DFT results

clean Si(001)-2×1, strained by −1.5% in its plane, neutral As atom on Si's site, in-plane supercell area of 2.29 nm² by HSE06-D3(BJ)//r2SCAN+rVV10 (remark: r2SCAN+rVV10 missed its lab check; a carrier lies partly on the slab's underside; its electronic state is in doubt; may include the trapping of the dopant's carrier) -> sixth-layer segregation energy relative to the ninth layer, negative if favourable -0.13 eV